Crystal & Symmetry & System & Functional & Remark & Result \\
\hline
the product complex of the gas-phase silylation WH2Cp2 + Si2Cl6 → WH(SiCl3)Cp2 + SiHCl3 & - & singlet & ωB97X-D3(BJ) & - & entropy at 298 K and 1 bar relative to the separated reactants -170.0 J/(mol K); total Hirshfeld charge on the first reactant's atoms 0.23 e \\
amorphous In-Ga oxide (In:Ga = 1:1) & - & O atom (neighbours Ga at 1.84 Å (which has 4 O), Ga at 1.87 Å (5 O), Ga at 2.01 Å (5 O)), defect-free, quenched sample 5, 1 eV broadening, energy scale calibrated to ZnO's measured peak & r2SCAN with a full core hole & such values missed their lab check; a learned potential made the glass & onset of the O K-edge absorption (where the cross-section reaches 0.25 Mb) 532.61 eV; centroid of the O K-edge absorption (over 528 to 548 eV) 539.02 eV; peak energy of the O K-edge absorption (1st of 4 peaks) 534.5 eV; peak energy of the O K-edge absorption (2nd of 4 peaks) 537.7 eV; peak energy of the O K-edge absorption (3rd of 4 peaks) 541.7 eV; peak energy of the O K-edge absorption (4th of 4 peaks) 546.0 eV \\
the gas-phase ligand exchange WHCl4 + BH3 → WH2Cl3 + BH2Cl & - & - & r2SCAN-D4//ωB97X-D3(BJ) & not checked against measurements; a structure keeps a stray imaginary mode; strong spin-orbit coupling is left out & reaction enthalpy at 298 K -17.0 kJ/mol \\
gas-phase dissociative electron attachment e⁻ + ZrCp(NMe2) → ZrCp⁻ + NMe2 & - & - & CCSD(T)//ωB97X-D3(BJ) & not checked against measurements & thermochemical threshold energy at 0 K 3.12 eV \\
bare rutile TiO2(110) & - & Si atom (in SiH3; bonded to 3 H, and to O of the surface) of the adsorbed product of the step SiH3(NiPr2) → SiH3* + NiPr2*, coverage 0.87 per nm² & r2SCAN+rVV10 & the product may have lower forms & shortest bond length Si-H 1.48 Å; longest bond length Si-H 1.51 Å; bond length Si-O (to the surface) 1.64 Å; height above the adsorbate-free surface's top heavy atom 1.3 Å \\
CCCHCC on the Al/Ru-terminated (110) surface of RuAl & - & - & rev-vdW-DF2 & - & net Bader charge on the adsorbate -2.47 e; work function change on adsorption (one adsorbate per 1.01 nm²) -0.03 eV; highest harmonic wavenumber of the adsorbate 3028 cm-1 \\
(1-102) surface of α-Al$_2$O$_3$ with 8.2 HBr per nm² adsorbed on the clean surface & - & 1.22 nm² cell & r2SCAN+rVV10 & a rebuilt layer, which a real surface needn't reach; from a provisional projection & mean H-O ICOHP (added H bonded to 1 O) -8.72 eV; mean H-O bond order ICOBI (added H bonded to 1 O) 0.72 \\
beta-Ga$_2$O$_3$ & No. 12 & vacant O site neighboring an In substitutional on Ga, in its lowest form at each charge & r²SCAN & not checked against measurements & relaxation volume (charge 0) 3.3 Å³; slope of the formation energy with tensile biaxial strain in the (001) plane (charge 0) -6 meV/%; slope of the formation energy with tensile strain under uniaxial stress along [100] (charge 0) -40 meV/% \\